Simulation summary

tetragonal Cu5LaPO (I4/mmm); r2SCAN+rVV10; plasma frequency maximized over polarization directions: 4.91 eV; plasma frequency anisotropy (ω_p,max − ω_p,min): 4.40 eV
orthorhombic ZnLiNaCl4 (Pna2_1); r2SCAN+rVV10; cell volume per atom: 24.5 Å³/atom
cubic TlAg2Sr (Fm-3m); DFT-r2SCAN; density: 8.55 g/cm^3; energy above the convex hull of competing phases: 133 meV/atom; energy of cohesion: 2.57 eV/atom; N(E_F): 0.49 per eV per atom
KPd2O3 (R-3m); r2SCAN, of the electrons alone, at long wavelengths; refractive index (RI): 2.381; refractive index anisotropy (Δn): 0.997
trigonal Sc2SF2 (P-3m1), wavelength: 633, thickness: 10; PBEsol, for the best-conducting or the mean polarisation; energy ħω_pl of the lowest plasma resonance (highest-conductivity or mean polarisation): 3.13 eV
TlGaCr2O8 (C2/m); DFT-HSE06; theoretical E_g^dir: 3.51 eV
tetragonal InZr2Sc (P4/mmm); DFT-r2SCAN; total magnetic moment per atom: 0.00 μB per atom
Zn7Ga2H2Te9 (Amm2); r2SCAN with spin-orbit coupling; valley splitting energy at the top of the valence band with the r2SCAN meta-GGA: 0.000 meV
LuRh6SiAs3 (P-6m2); r2SCAN, from the optical spectrum; intraband plasma frequency: 3.07 eV
ThH2Br2 (Cmcm); optB86b-vdW; E_form: -0.96 eV/atom
tetragonal Zn2BaSb2 (I4/mmm); r2SCAN+rVV10; E_form: -0.61 eV/atom
orthorhombic ZnSrSiTe4 (I222); r2SCAN+rVV10; density: 5.11 g/cm^3; energy above the convex hull of competing phases: 17 meV/atom; energy of cohesion: 3.39 eV/atom
monoclinic Cd2AsO4F (C2/c); r2SCAN with independent particles and HSE06's gap, where absorption reaches 1 per μm (remark: by direct transitions alone, 0.76 eV above the indirect gap); optical absorption edge taken at α = 1 μm⁻¹: 4.45 eV
RbIO2F2 (Pca21); r2SCAN, of the electrons alone, at long wavelengths; refractive index anisotropy (Δn): 0.075; refractive index (RI): 1.644
trigonal Sn2BF7 (P3m1); r2SCAN+rVV10; density: 3.78 g/cm^3; energy above the convex hull of competing phases: 25 meV/atom; energy of cohesion: 4.65 eV/atom
hexagonal Pt2PdLiB (P-62m); r2SCAN+rVV10; E_form: -0.48 eV/atom